formula & symmetry & method & result \\
\hline
K3Sr2PaTe6 & C2/m & r2SCAN+rVV10 & distance to the next valence band 0.00 eV \\
AgAm5S8 & I-4 & r2SCAN meta-GGA & volume 22 Å³/atom \\